## OH-terminated amorphous SiO2 (4.1 OH nm⁻²), reaction [C5H8N2]H* + RuO4 → [C5H8N2]ORuO2(OH)* at a full inhibitor layer of 1,3-dimethylimidazol-2-ylidene (bound by IMe + H* → C5H9N2*; 0.7 per nm²), 1.45 nm² cell
r2SCAN+rVV10 results
remark: one patch of a glass that a learned potential made; the slab has a lower form
dTS(H–O), reacting atoms: 1.54 Å
dTS(C–O), reacting atoms: 1.70 Å
dTS(C–H), reacting atoms: 1.16 Å